First-principles data

infinite-layer SrCuO$_2$; DFT (r2SCAN); net spin moment: 0.00 μB per atom
copper chloride CuCl$_2$ [C2/c]; r2SCAN+D4; net spin moment: 0.00 μB per atom
MgMoTeO6 [P21212]; r2SCAN+rVV10; net spin moment: 0.00 μB per atom
K-Sr-Tl-Sn compound K$_3$SrTlSn$_3$ [Cc]; DFT (r2SCAN); net spin moment: 0.00 μB per atom
PaRu2Tl [Fm-3m]; DFT (r2SCAN); net spin moment: 0.00 μB per atom
calcium chromium chloride CaCr$_2$Cl$_6$ [P$\bar{1}$]; r2SCAN+rVV10; net spin moment: 0.00 μB per atom
Mn4FeCoGe4 [Pmm2]; DFT (r2SCAN); net spin moment: 1.59 μB per atom
EuGa2 [Fd-3m]; DFT (PBE); net spin moment: 0.00 μB per atom
thulium aluminum silicide Tm$_5$Al$_2$Si [Cmcm]; DFT (r2SCAN) (remark: 4f moments left out); net spin moment: 0.00 μB per atom
lead titanium rhenium oxide Pb2TiReO6 [Imma]; r2SCAN+U; net spin moment: 0.19 μB per atom
calcium lutetium silver telluride CaLuAgTe$_3$ [R3m]; DFT (r2SCAN); net spin moment: 0.00 μB per atom
copper zinc technetium oxide Cu$_2$ZnTcO$_6$ [P1]; DFT (r2SCAN); net spin moment: 0.10 μB per atom
barium rhenium technetium oxide Ba$_2$ReTcO$_6$ [Fm$\bar{3}$m]; DFT (r2SCAN); net spin moment: 0.00 μB per atom
strontium rhodium boride SrRh$_2$B$_2$ [Fddd]; DFT (PBE); net spin moment: 0.00 μB per atom
Mg-Pb compound Mg$_5$Pb [R3]; DFT (r2SCAN); net spin moment: 0.00 μB per atom
KBi2Te3 [P-3m1]; DFT (r2SCAN); net spin moment: 0.00 μB per atom
ThAsO [P4/nmm]; DFT (PBE); net spin moment: 0.00 μB per atom
thallium magnesium tin selenide Tl$_2$MgSnSe$_4$ [I$\bar{4}$2m]; r2SCAN+rVV10; net spin moment: 0.00 μB per atom
U2Os6B [Fm-3m]; DFT (r2SCAN); net spin moment: 0.00 μB per atom
LaOsPH [P4/nmm]; DFT (r2SCAN); net spin moment: 0.00 μB per atom
nickel beryllium phosphide NiBe$_3$P$_2$ [Pn$\bar{3}$m]; DFT (r2SCAN); net spin moment: 0.00 μB per atom
barium copper fluoride Ba$_2$CuF$_6$ [Cmce]; DFT (r2SCAN) (remark: the magnetic order is undecided); net spin moment: 0.11 μB per atom
potassium gold hydride KAuH$_2$ [I4/mcm]; r2SCAN+rVV10; net spin moment: 0.00 μB per atom
yttrium cobalt silicide YCoSi$_2$ [Cmcm]; r2SCAN+rVV10; net spin moment: 0.00 μB per atom